First-principles data

bare Ni(111) surface, ordered monolayer of the carboxylic acid C13H10O2 (R-COOH → RCOO* + ½ H2, R = biphenyl-4-yl), 3.85 molecules per nm², 2 per cell; r2SCAN+rVV10 on rev-vdW-DF2 geometries (remark: not checked against measurements; uncertain by about 0.2 μB); change in slab spin moment due to the molecular overlayer (ferromagnetic state) 0.1 μB per molecule